- single Cu adatom at an W-substituted close-packed step of Cu(100), with every second edge atom replaced by W: transition-state theory on RPBE with PBEsol's prefactor (remark: the same calculation in r2SCAN+rVV10 missed its lab check on barriers; the added element's arrangement is assumed) rate per path of hopping along the step's foot (25 °C) 3.8e+08 s⁻¹, rate per path of hopping along the step's foot (100 °C) 2.4e+09 s⁻¹, rate per path of hopping along the step's foot (250 °C) 1.9e+10 s⁻¹, rate per path of hopping along the step's foot (400 °C) 6.2e+10 s⁻¹